First-principles data

| compound | symmetry | method | remark | static relative permittivity |
|---|---|---|---|---|
| Hg2MgS3 | Cmc21 | DFT (PBEsol) | doubtful | 13.9 |
| LuScTa2O8 | P2 | DFT (PBEsol) | - | 21.8 |
| AuCs2H5 | I4mm | DFT (PBEsol) | doubtful | 6.3 |
| GaInRb2As2O | Cm | DFT (PBEsol) | doubtful | 14.4 |